{"formula": "Li2Ru2Ge2B", "sg": "I4/mmm, no. 139", "xc": "DFT (r2SCAN)", "net magnetic moment μ [μB per atom]": 0.00}
{"formula": "CuHgPCl", "sg": "P2_1/c, no. 14", "xc": "r²SCAN+rVV10", "ρ_calc [g/cm3]": 6.31, "energy relative to competing phases [meV per atom]": 65, "cohesive energy of the solid [eV/atom]": 2.81}
{"formula": "RuSi3", "sg": "Cmce, no. 64", "xc": "DFT (r2SCAN)", "ΔEf [eV/atom]": -0.18}
{"formula": "Tb2MgS4", "sg": "Fd-3m, no. 227", "xc": "DFT (r2SCAN)", "V/N [Å³/atom]": 24.9}
{"formula": "(001) CoFe4B12N12Se3S2 surface", "sg": "C2/m, no. 12", "xc": "DFT (r2SCAN)", "surface formation energy [J m⁻²]": 0.06}
{"formula": "ScZr4Ti3Fe16", "sg": "P-43m, no. 215", "xc": "DFT (r2SCAN)", "ΔEf [eV/atom]": -0.21}
{"formula": "Be2AlPN4", "sg": "I-42m", "xc": "G0W0 with the Bethe-Salpeter equation (from r²SCAN)", "lowest G₀W₀-BSE excitation energy at Q = 0 [eV]": 5.54, "calculated exciton binding energy Eb accounted for in the optical band gap [eV]": 0.26}
{"formula": "Au6AlSi", "sg": "P2/c, no. 13", "xc": "DFT (r2SCAN)", "ΔEf [eV/atom]": -0.09}